Simulation summary

rVV10 predicts that a 2D sheet of Se₆TaZr₂ in R3̄ (2-layer) has a cleaving energy of 0.45 J m-2.
HSE06+D3(BJ) predicts that As substituting for Te (site 2 of 4) in Hf4ZrSe6Te4 in P3m1 (1 in 12) (remark: doubtful: it includes the strain energy of another functional's geometry) has a substitution energy E_sub of 1.29 eV.
LDA predicts that the neutral Si self-interstitial in As₄SiSnZn₂ in I4̄2m (calculated in a cell of 32 atoms) (remark: doubtful) has a total magnetization of the cell of 0.286 μB and a highest spin magnetic moment among all atomic sites of 0.048 μB.
PBEsol gives Ga₂Ni₅Sb in I4/mmm a formation enthalpy of -0.29 eV per atom.
r2SCAN+SOC predicts that AsS₅Sc₄Y₂ in P1 has a mean atomic volume of 19.4 A^3/atom.
PBEsol gives Ni substituting for Ru (next to 8 Ru and 4 Ti) in TiTaRu6 in P4/mmm (1 in 24) an electronic density of states near the Fermi level (within about 0.4 eV) of 1.129 states/eV per atom.
r2SCAN+SOC gives the Pd₅Se(100) surface in C2/m (slab thickness = 15.4 Å) a work function of 5.05 eV.
r2SCAN+rVV10 predicts that Pd at the Al position in A15 triniobium aluminide (substitution level 1/16) has an electronic density of states near the Fermi level (within about 0.4 eV) of 1.136 states/eV per atom.
PBEsol predicts that GaIn₃P₃Sb in Amm2 has a bulk modulus B0 of 62 GPa.
optB88-vdW predicts that Pb at the Tl position (site 2 of 2) in AuSbTl in Pna2₁ (substitution level 1/8) (remark: doubtful: it includes the strain energy of another functional's geometry) has a substitution energy E_sub of 0.23 eV.
r2SCAN predicts that a neutral C monovacancy in CGe₁₄Sn in P3m1 (pure-element reservoirs, 64-atom supercell) has a defect formation enthalpy ΔHf of -2.53 eV.
PBEsol gives a neutral W monovacancy (next to 4 Mo, 4 Ni and 4 W) in ordered W₁.₅Mo₁.₅Ni in P4mm (pure-element reservoirs, 32-atom supercell) a defect formation enthalpy ΔHf of 2.47 eV.
PET-OMat-S (machine-learned potential) gives AgPbPr in P6₃mc (remark: not the ground state) a mean atomic volume of 27.3 A^3/atom.
PBEsol gives In₂N₃Sc in Immm a calculated bandgap energy of 0.83 eV.
r2SCAN+SOC predicts that a neutral Ge monovacancy (site 3 of 7) in ordered Sn₀.₃Ge₀.₇ in Imm2 (30-atom host supercell, Sn-rich regime) (remark: doubtful: it includes the strain energy of another functional's geometry) has a defect formation enthalpy ΔHf of 2.66 eV.
PBEsol gives the CoInRhSc(110) surface in F4̄3m (slab thickness = 6.6 Å) a work function of 4.24 eV.
PBEsol gives N at the O position in BaHO₂V in Pmmm (substitution level 1/12) a substitution energy E_sub of 2.75 eV.
BEEF-vdW gives the Co₃IrRu(010) surface in Imm2 (slab thickness = 7.1 Å) a work function of 5.09 eV.
WC gives Hf₂InPd₃ in P3̄m1 an electronic density of states near the Fermi level (within about 0.4 eV) of 0.633 states/eV per atom.
SevenNet-l3i5 (machine-learned potential) gives the neutral F self-interstitial in Cl₄F₂OsRb₂ in C2/m (pure-element reservoirs, 36-atom supercell) a defect formation enthalpy ΔHf of -1.17 eV.
PET-MAD-S 1.6 (machine-learned potential) predicts that Cd₂Pb₄Se₅Te in C2 has a maximum zone-centre phonon frequency ω_max of the modelled cell of 146.0 1/cm and a mixing energy relative to Pb₂CdSe₃ and Pb₂CdTe₃ in the Immm structure of 7.509 meV per atom.
WC predicts that a neutral As vacancy (site 1 of 2) in Ga4N3As in Pm (32-atom cell) has an electronic density of states near the Fermi level (within about 0.4 eV) of 0.070 states/eV per atom.
r2SCAN predicts that Ba₂GaIn₃Mg₄ in P4̄m2 has an electronic density of states near the Fermi level (within about 0.4 eV) of 0.589 states/eV per atom.
r2SCAN predicts that AlNb₄W in C2/m has an electronic density of states near the Fermi level (within about 0.4 eV) of 0.900 states/eV per atom.